DFT results

According to SevenNet-l3i5 (machine-learned potential), YAg₄In in F4̄3m has a shear modulus (Hill average) of 14.88 GPa, a Young's modulus (Hill average) of 41.91 GPa, an elastic constant C11 of 88.97 GPa, an elastic constant C12 of 69.51 GPa, an elastic constant C44 of 19.79 GPa and a Poisson's ratio (Hill average) of 0.408.
At the PBEsol level, Ca₂ZrMnO₆ in Fm3̄m (remark: not the ground state) shows a shear modulus (Hill average) of 50.23 GPa, a Young's modulus (Hill average) of 138.1 GPa, an elastic constant C11 of 375.0 GPa, an elastic constant C12 of 88.62 GPa, an elastic constant C44 of 20.35 GPa and a largest spin moment on one atom of 2.438 μB.
According to PBEsol, Fr₂CsRbPt₂H₄ in Amm2 has a shear modulus (Hill average) of 5.15 GPa, a Young's modulus (Hill average) of 13.94 GPa, a highest zone-centre vibration of the computed cell of 1984 cm⁻¹, an energy of mixing from Fr3CsPt2H4 and CsRb3Pt2H4 in the Amm2 structure of 3.959 meV/atom, a Poisson's ratio (Hill average) of 0.352 and a longitudinal speed of sound in a polycrystal of 1.791 km/s.
At the PET-OMat-S (machine-learned potential) level, BaPt₃Ga₂ in P6/mmm shows a shear modulus (Hill average) of 47.56 GPa, a Young's modulus (Hill average) of 124.6 GPa, an elastic constant C11 of 160.3 GPa, an elastic constant C12 of 62.05 GPa, an elastic constant C13 of 87.36 GPa and an elastic constant C33 of 211.0 GPa.
According to PET-OMAD-S (machine-learned potential), Hg4CdSeTe4 in R3m has a shear modulus (Hill average) of 11.90 GPa, a Young's modulus (Hill average) of 32.62 GPa, an elastic constant C11 of 62.73 GPa, an elastic constant C12 of 33.93 GPa, an elastic constant C13 of 29.35 GPa and an elastic constant C33 of 67.32 GPa.
At the r2SCAN level, SnCdHgZnS₄ in Pm shows a shear modulus (Hill average) of 7.01 GPa, a Young's modulus (Hill average) of 18.90 GPa, a Poisson's ratio (Hill average) of 0.349, a longitudinal speed of sound in a polycrystal of 2.483 km/s and a transverse speed of sound in a polycrystal of 1.197 km/s.
According to PET-OMat-S (machine-learned potential), Pd₅Mg in Cmmm has a shear modulus (Hill average) of 42.62 GPa, a Young's modulus (Hill average) of 115.9 GPa, a Poisson's ratio (Hill average) of 0.360, a longitudinal speed of sound in a polycrystal of 4.425 km/s, a transverse speed of sound in a polycrystal of 2.071 km/s and an elastic Debye temperature of 278.4 K.
According to PET-OMat-S (machine-learned potential), InGaAlSb₃ in P3m1 has a shear modulus (Hill average) of 22.32 GPa, a Young's modulus (Hill average) of 56.88 GPa, an elastic constant C11 of 74.44 GPa, an elastic constant C12 of 27.17 GPa, an elastic constant C13 of 22.78 GPa and an elastic constant C33 of 84.05 GPa.
At the EAM (force field) level, Co7Al2 in P-3m1 shows a shear modulus (Hill average) of 56.68 GPa, a Young's modulus (Hill average) of 153.8 GPa, an elastic constant C11 of 295.5 GPa, an elastic constant C12 of 137.4 GPa, an elastic constant C13 of 108.3 GPa and an elastic constant C33 of 314.4 GPa.
According to PET-OMAD-S (machine-learned potential), Ta₃Mo₄ in R3̄m has a shear modulus (Hill average) of 81.79 GPa, a Young's modulus (Hill average) of 219.1 GPa, an elastic constant C11 of 330.1 GPa, an elastic constant C12 of 170.1 GPa, an elastic constant C13 of 185.0 GPa and an elastic constant C33 of 306.4 GPa.
At the PET-OMat-S (machine-learned potential) level, MgCdZn2Te4 in P-4m2 shows a shear modulus (Hill average) of 16.69 GPa, a Young's modulus (Hill average) of 43.70 GPa, an elastic constant C11 of 63.98 GPa, an elastic constant C12 of 18.41 GPa, an elastic constant C13 of 31.29 GPa and an elastic constant C33 of 53.68 GPa.
According to PET-MAD-S 1.6 (machine-learned potential), Ta3Pt in Pm-3n has a shear modulus (Hill average) of 36.21 GPa, a Young's modulus (Hill average) of 101.9 GPa, an elastic constant C11 of 316.2 GPa, an elastic constant C12 of 115.0 GPa, an elastic constant C44 of 15.23 GPa and a highest zone-centre vibration of the computed cell of 254.7 cm⁻¹.
At the PBEsol level, Hg8SeTe7 in P-42m shows a shear modulus (Hill average) of 13.92 GPa, a Young's modulus (Hill average) of 37.69 GPa, an elastic constant C11 of 53.55 GPa, an elastic constant C12 of 37.91 GPa, an elastic constant C13 of 37.86 GPa and an elastic constant C33 of 53.35 GPa.
At the PBEsol level, MgPbSn₂Te₄ in P2/m shows a shear modulus (Hill average) of 25.50 GPa, a Young's modulus (Hill average) of 64.76 GPa, a Poisson's ratio (Hill average) of 0.270, a longitudinal speed of sound in a polycrystal of 3.486 km/s, a transverse speed of sound in a polycrystal of 1.958 km/s and an elastic Debye temperature of 207.5 K.
At the MACE-MPA-0 (machine-learned potential) level, B₃PAsSb in P3m1 shows a shear modulus (Hill average) of 63.63 GPa, a Young's modulus (Hill average) of 166.5 GPa, an elastic constant C11 of 230.3 GPa, an elastic constant C12 of 97.54 GPa, an elastic constant C13 of 92.73 GPa and an elastic constant C33 of 281.6 GPa.
At the MACE-MPA-0 (machine-learned potential) level, K2SrGeCl6 in R3 shows a shear modulus (Hill average) of 9.08 GPa, a Young's modulus (Hill average) of 24.00 GPa, an elastic constant C11 of 36.96 GPa, an elastic constant C12 of 18.71 GPa, an elastic constant C13 of 17.04 GPa and an elastic constant C33 of 26.43 GPa.
At the vdW-DF2 level, Cs₂TiCl₄Br₂ in C2/m shows a shear modulus (Hill average) of 7.18 GPa, a Young's modulus (Hill average) of 18.82 GPa, a Poisson's ratio (Hill average) of 0.311, a longitudinal speed of sound in a polycrystal of 2.741 km/s and a transverse speed of sound in a polycrystal of 1.437 km/s.
According to PET-OMAD-S (machine-learned potential), NbRhIr₂ in P4/mmm has a shear modulus (Hill average) of 174.3 GPa, a Young's modulus (Hill average) of 432.1 GPa, an elastic constant C11 of 454.9 GPa, an elastic constant C12 of 187.4 GPa, an elastic constant C13 of 189.1 GPa and an elastic constant C33 of 446.3 GPa.
At the PET-OMat-S (machine-learned potential) level, AuCdCuZn in F4̄3m shows a shear modulus (Hill average) of 19.17 GPa, a Young's modulus (Hill average) of 54.14 GPa, an elastic constant C11 of 106.1 GPa, an elastic constant C12 of 100.9 GPa, an elastic constant C44 of 52.20 GPa and a Poisson's ratio (Hill average) of 0.412.
According to PBEsol, CdAlSbS in R3m has a shear modulus (Hill average) of 23.49 GPa, a Young's modulus (Hill average) of 61.66 GPa, an elastic constant C11 of 91.42 GPa, an elastic constant C12 of 37.16 GPa and an elastic constant C13 of 33.71 GPa.
At the PET-MAD-S 1.6 (machine-learned potential) level, NaLiTiF₆ in P312 shows a shear modulus (Hill average) of 30.58 GPa, a Young's modulus (Hill average) of 77.59 GPa, a highest zone-centre vibration of the computed cell of 588.9 cm⁻¹, a Poisson's ratio (Hill average) of 0.269, a longitudinal speed of sound in a polycrystal of 5.569 km/s and a transverse speed of sound in a polycrystal of 3.133 km/s.
According to PET-OMAD-S (machine-learned potential), Zr2PtRuSi2 in Pmn21 has a shear modulus (Hill average) of 89.70 GPa, a Young's modulus (Hill average) of 230.7 GPa, a Poisson's ratio (Hill average) of 0.286, a longitudinal speed of sound in a polycrystal of 5.669 km/s, a transverse speed of sound in a polycrystal of 3.103 km/s and an elastic Debye temperature of 409.8 K.
At the MACE-MPA-0 (machine-learned potential) level, VNi₂Zn in P4/mmm shows a shear modulus (Hill average) of 70.24 GPa, a Young's modulus (Hill average) of 184.5 GPa, an elastic constant C11 of 250.8 GPa, an elastic constant C12 of 86.14 GPa, an elastic constant C13 of 142.9 GPa and an elastic constant C33 of 249.9 GPa.
At the PET-OMat-S (machine-learned potential) level, WRuCo₂ in I4̄m2 shows a shear modulus (Hill average) of 126.5 GPa, a Young's modulus (Hill average) of 323.6 GPa, an elastic constant C11 of 348.0 GPa, an elastic constant C12 of 178.7 GPa, an elastic constant C13 of 194.8 GPa and an elastic constant C33 of 366.5 GPa.